Computed values

Calculations on Li2Mg2TlGaO6 (C2) with DFT (r2SCAN) yield a CBM effective mass of 0.33 m₀. With optB88-vdW, we obtain for PtRhYZn (F-43m, No. 216) a calculated band-gap energy of 0.00 eV.